Crystal, Case, Theory, Remark, Result
β-Si3N4(0001) with NH2 and NH coverages of 6.0 and 6.0 nm⁻², "band of the C-C stretch of CH bonded to two C (mixed with the Si-C stretch of C bonded to two C and Si; bend of CH bonded to two C; the 3rd highest in wavenumber of 3 such; one mode per cell) at the reacting site after the step N-H* + SiPh(OMe)3 → N-SiPh(OMe)2* + MeOH, 1.5 nm² surface cell", rev-vdW-DF2, such values missed their lab check in r2SCAN+rVV10; the product may have lower forms, harmonic normal-mode frequency 1108 cm^-1
Si(110) slab with H atoms on the remaining surface sites, "band of the rock of SiH2 bonded to Cl and Ge (one mode per cell) at the reacting site after the step SiH2Cl2(g) → SiH2Cl* + Cl* (at two bonded surface atoms (bare Si and bare Ge)), 1.3 nm² surface cell", r²SCAN+rVV10, the product may have lower forms, harmonic normal-mode frequency 475 cm^-1; harmonic band position after H → D exchange 369 cm^-1
a-SiO2 (4.1 OH/nm²), "band of the Si-O stretch of O bonded to Hf and Si (mixed with the Si-O stretch of OH bonded to Si; the lower in wavenumber of 2 such; 4 modes per cell) at the reacting site after the step O-H* + (O)2Hf(C5H5)(NMe2)* → (O)3Hf(C5H5)* + HNMe2 (earlier: HfCp(NMe2)3 binds at O-H and loses NMe2 as HNMe2, then the grafted group loses NMe2 as HNMe2 to another O-H), 1.5 nm² surface cell", rev-vdW-DF2, "such values missed their lab check in r2SCAN+rVV10; one small patch, and a learned potential made the glass; the product may have lower forms", harmonic band position averaged over modes with intensities as weights 914 cm^-1
hydroxylated α-Al2O3(0001) surface with 15.3 bridging OH groups per nm², "band of the bend of OH bonded to two Al (the highest in wavenumber of 3 such; 6 modes per cell) at the reacting site before the step O-H* + HfBr4 → O-HfBr3* + HBr, 1.4 nm² surface cell", r²SCAN+rVV10, such values missed their lab check in r2SCAN+rVV10, harmonic band position averaged over modes with intensities as weights 921 cm^-1; harmonic band position after H → D exchange 694 cm^-1
pristine Ir(111) slab, "band of the antisymmetric C-H stretch of CH3 bonded to Ir (2 modes per cell) at the reacting site after the step SiMe3* → SiMe2* + Me* (earlier: SiMe3(NMe2) dissociates at its bond to NMe2), 1.0 nm² surface cell", GGA-PBEsol, such values missed their lab check in r2SCAN+rVV10; the product may have lower forms, harmonic band position averaged over modes with intensities as weights 3027 cm^-1
bare GaN(10-10), "band of the antisymmetric Si-C stretch of CH3 bonded to Si (mixed with the rock of CH3 bonded to Si; the lower in wavenumber of 2 such; one mode per cell) at the reacting site after the step SiMe3(NMe2) → SiMe3* + NMe2*, 1.0 nm² surface cell", rev-vdW-DF2, the product may have lower forms, harmonic normal-mode frequency 624 cm^-1
hydroxylated (001) face of monoclinic-phase HfO2 with bridge-bonded OH at an areal density of 7.6 nm⁻², "band of the bend of OH bonded to two Hf (the 3rd highest in wavenumber of 3 such; 4 modes per cell), 1.1 nm² surface cell", rev-vdW-DF2, "such values missed their lab check in r2SCAN+rVV10; less sure, as it couples to atoms that were held", harmonic band position averaged over modes with intensities as weights 635 cm^-1
a-InGaZnO4 (6.9 OH/nm²), "band of the Ga-O stretch of O bonded to Ga and Si (mixed with the antisymmetric Si-Cl stretch of Cl bonded to Si; Si-Cl stretch of Cl bonded to Si; one mode per cell) at the reacting site after the step O-H* + Si2Cl6 → O-Si(SiCl3)Cl2* + HCl (SiCl3 = trichlorosilyl), 1.2 nm² surface cell", r²SCAN+rVV10, "such values missed their lab check in r2SCAN+rVV10; one small patch, and a learned potential made the glass; the product may have lower forms", harmonic normal-mode frequency 577 cm^-1; harmonic band position after H → D exchange 575 cm^-1
bare Mo(110), "band of the symmetric Mo-Cl stretch of Cl bonded to three Mo (mixed with the symmetric W-Cl stretch of Cl bonded to Mo and W; one mode per cell) at the reacting site after the step WCl5 → WCl4* + Cl*, 1.1 nm² cell", r²SCAN+rVV10, such values missed their lab check in r2SCAN+rVV10; the product may have lower forms, harmonic normal-mode frequency 301 cm^-1